DFT results

PET-OMat-S+D3(BJ) (machine-learned potential) gives SnPt3S4Se4 (space group P-3m1, No. 164) (remark: doubtful: it relaxed to a cell whose proportions differ from the given one's by over 8%) a formation energy of -0.41 eV atom⁻¹. MS-PBEl predicts that SrPt2CuGa (space group I-4m2) has a D(E) averaged from about 0.2 eV below to about 0.2 eV above EF of 0.427 states/eV per atom.